{"formula": "cubic NbTiK2O6", "sg": "Fm-3m", "xc": "MACE-MPA-0 (machine-learned potential)", "bulk modulus [GPa]": 154}
{"formula": "trigonal Bi2ScLi3", "sg": "P-3m1", "xc": "r²SCAN", "bulk modulus [GPa]": 43}
{"formula": "rhombohedral BiAl2NaO6", "sg": "R3", "xc": "MACE-MPA-0 (machine-learned potential)", "bulk modulus [GPa]": 145}
{"formula": "HfIrGe2", "sg": "P4/nmm", "xc": "GGA-PBEsol", "bulk modulus [GPa]": 148}
{"formula": "CGe8Si3", "sg": "P3m1", "xc": "GGA-PBEsol", "bulk modulus [GPa]": 81}
{"formula": "rhombohedral Zn5Mg2S7", "sg": "R3m", "xc": "GGA-PBEsol", "bulk modulus [GPa]": 71}
{"formula": "tetragonal AuPdTi", "sg": "I4mm", "xc": "HSEsol", "bulk modulus [GPa]": 197}
{"formula": "LaYInCd", "sg": "F-43m", "xc": "HSE", "bulk modulus [GPa]": 54}
{"formula": "trigonal Ga2Zn2GdSr", "sg": "P-3m1", "xc": "r²SCAN", "bulk modulus [GPa]": 56}
{"formula": "tetragonal Cu2SrS2", "sg": "I4/mmm", "xc": "GGA-PBEsol", "bulk modulus [GPa]": 80}
{"formula": "hexagonal Al3Co", "sg": "P6_3/mmc", "xc": "GGA-PBEsol", "bulk modulus [GPa]": 136}
{"formula": "Zn4STe3", "sg": "C2/m", "xc": "PET-OMat-S (machine-learned potential)", "bulk modulus [GPa]": 42}
{"formula": "Sn4O2F2IBr", "sg": "Cmm2", "xc": "GGA-PBEsol", "bulk modulus [GPa]": 40}
{"formula": "monoclinic BiLaCs2S4", "sg": "P2/m", "xc": "GGA-PBEsol", "bulk modulus [GPa]": 41}
{"formula": "trigonal GaTl2LiF6", "sg": "P-3m1", "xc": "PET-MAD-S 1.6 (machine-learned potential)", "bulk modulus [GPa]": 31}
{"formula": "orthorhombic CuIrSc", "sg": "Cmcm", "xc": "GGA-PBEsol", "bulk modulus [GPa]": 160}